Task: estimate the PBEsol result for a Hf₈Al(001) slab in #139 (4.3 Å thick layer).
Answer: work function φ 3.87 eV

Task: estimate the HSE06 result for Ga₄NAs₂Sb in #82.
Answer: computed widest band gap in the vicinity of the Fermi level 0.407 eV and computed E_LUMO − E_HOMO 0.407 eV

Task: estimate the HSE06 result for a neutral Mo-on-Nb antisite (site 2 of 2) in ZrNb2MoS8 in P3m1 (36-atom cell).
Answer: electronic density of states near the Fermi level (within about 0.4 eV) 0.204 states/eV per atom, degree of spin polarisation around EF -41.03 % and maximum local spin moment 0.592 Bohr magnetons

Task: estimate the r2SCAN result for a La₈AgSn₂(010) slab in #12 (8.0 Å thick layer).
Answer: average nearest-neighbour interatomic distance 3.260 Å, slab thickness between the outermost nuclei 5.505 Å and shortest interatomic distance d_min 3.126 Å

Q: What does r2SCAN give for a ScAuIn(101̄0) slab in #194 (16.5 Å thick layer)?
A: The electronic density of states near the Fermi level (within about 0.2 eV) is 0.575 states/eV per atom.

Task: estimate the PBEsol+DMFT result for Ti₂V₃Cu in #166.
Answer: largest long-lived d-shell local moment in the paramagnetic state 0.239 Bohr magnetons, max. instantaneous d moment 1.930 Bohr magnetons and quasi-particle mass in units of the bare band mass 1.287

Q: What does r²SCAN+rVV10 give for the (11-20) surface of Co2AgCu in R3m (7.8 Å film)?
A: The work function φ is 4.33 eV.

Q: What does r2SCAN give for vanadium on the titanium site (site 1 of 3) in Ti₅Sn₂ in #12 (1 out of 20)?
A: The substitution energy is -0.25 eV.

Task: estimate the r²SCAN+SOC result for a neutral Ca vacancy in Ca2Pd9Sb4 in P-3m1 (45-atom cell, from the pure elements) (remark: doubtful: it includes the strain energy of another functional's geometry).
Answer: ΔEf 2.40 eV

Q: What does MACE-MPA-0 (machine-learned potential) give for the (110) surface of DyHg in Pm-3m (5.2 Å film)?
A: The surface energy σ is 0.84 J/m^2.

Task: estimate the PET-OMat-S (machine-learned potential) result for antimony on the germanium site in Zr₄RhGe in #97 (1 out of 4).
Answer: substitution energy 0.57 eV

Q: What does PET-MAD-S 1.6 (machine-learned potential) give for a neutral cadmium vacancy defect (site 3 of 7) in Cd₇HgS₄Se₄ in #1 (32-atom cell, chemical potentials of the pure elements)?
A: The ΔEf is 3.74 eV.

Q: What does PBEsol+DMFT give for YRh₄Ge₂ in #136?
A: The largest long-lived d-shell local moment in the paramagnetic state is 0.076 Bohr magnetons, the max. instantaneous d moment is 1.227 Bohr magnetons and the quasi-particle mass in units of the bare band mass is 1.142.

Q: What does r2SCAN give for a neutral aluminum vacancy defect (site 1 of 3) in InAl₅As₆ in #146 (24-atom cell, chemical potentials of the pure elements)?
A: The ΔEf is 4.49 eV.

Q: What does LDA give for Fe₂MnSnN in #123 (remark: doubtful)?
A: The electronic density of states near the Fermi level (within about 0.4 eV) is 1.150 states/eV per atom.

Task: estimate the HISS+SOC result for a (010) film of LaPTe (about 8 Å thick (on the ordered crystal's own axes)).
Answer: computed minimum vertical band gap 0.368 eV